DFT results

crystal & space group & case & functional & remark & calculated band-gap energy [eV] & experiment \\
\hline
RbKSe$_5$ & #8 & - & HSE06 & - & 1.4 & - \\
ScInPbCl6 & P312 & - & LAK & - & 3.5 & - \\
Nb$_3$C$_2$ & #127 & - & r2SCAN+SOC & - & 0.0 & - \\
K$_2$ScTlF$_6$ & #146 & - & HSE06 & - & 5.8 & - \\
Mo$_3$Pt$_5$ & #55 & - & HSE06 & - & 0.0 & - \\
ScB$_3$N$_4$ & #215 & P-42m configuration & B3PW91 & doubtful: a label or description may not fit the structure that was computed & 4.6 & - \\
Hg8S6TeSe & Pm & - & LAK & - & 0.0 & - \\
BaSnZrTiO$_6$ & #99 & (001) plane strained biaxially by -0.75% & r2SCAN & - & 1.4 & - \\
Mg2Zn3S2Se3 & Imm2 & - & B3LYP & - & 3.1 & - \\
Ba$_3$ScO & #221 & - & MN12-SX & - & 0.0 & - \\
Nb$_9$AsO$_{25}$ & #85 & ε_[110] = +3%, uniaxial & HSEsol & - & 3.7 & - \\
MnCoS2 & P-4m2 & - & HSE06 & - & 0.0 & - \\
La$_2$O$_2$S (lanthanum oxysulfide) & #164 & cell parameters taken from Pr$_2$O$_2$S & HSEsol & - & 4.2 & - \\
HgInGa$_4$Te$_8$ & #111 & - & BEEF-vdW & - & 0.0 & - \\
Ni$_3$AuSn$_2$ & #191 & P6/mmm ordered phase, 67% dissimilar pairs & HSE06 & - & 0.0 & - \\
Mg8SSe7 & P3m1 & -4.5% biaxial strain in the (0001) plane, other dimensions held & evGW0@r2SCAN & - & 4.7 & - \\
HfSe$_3$ (hafnium triselenide) & #11 & ε_[100] = +1%, uniaxial & HSE06+D3 & - & 1.1 & unstrained HfSe3 (ZrSe3 type, P21/m): optical gap = 1.02 eV (diffuse reflectance spectroscopy) \\
Cs$_2$LiCrF$_6$ & #164 & - & r2SCAN & - & 3.7 & - \\
K3NaNb4O12 & Im-3m & - & M11 & - & 8.3 & - \\
In3Ga4Sb3As4 & R3m & -3% biaxial strain in the (10-10) plane, other dimensions held & r2SCAN & - & 0.0 & - \\
Cd$_2$Zn$_2$S$_3$Se & #156 & - & PBEsol & - & 1.1 & - \\
monoclinic carbon tetrabromide & - & pressurized to 4 GPa & HSE06+D3(BJ) & - & 3.7 & - \\
BiAs$_7$S$_{12}$ & #6 & - & r2SCAN+D3(BJ)+SOC & - & 1.1 & - \\
SnGe$_4$S$_3$Te$_2$ & #160 & (0001) plane strained biaxially by +2.4% & LDA & - & 0.2 & - \\
BaAs3 & C2/m & +2% uniaxial strain along [001] & PBEsol & - & 0.0 & - \\
Hf$_3$PdCoNiAl$_3$ & #174 & - & r2SCAN & - & 0.0 & - \\
SrAgTeCl & #129 & - & WC & - & 1.3 & - \\
AsS (arsenic monosulfide) & #15 & pressurized to 3 GPa & HSE06+D3(BJ) & - & 1.6 & AsS (realgar, P21/c) at ambient pressure: band gap = 2.5 eV \\
CaLa$_3$Rh$_2$Si$_2$ & #1 & - & HSE06 & - & 0.0 & - \\
ZnCoO$_2$ & #47 & - & r2SCAN & - & 0.4 & - \\
C$_{18}$H$_{12}$Br$_4$ & #2 & - & HSE06+D3 & - & 2.2 & - \\
GaAlPSb & #10 & - & r2SCAN & - & 0.0 & - \\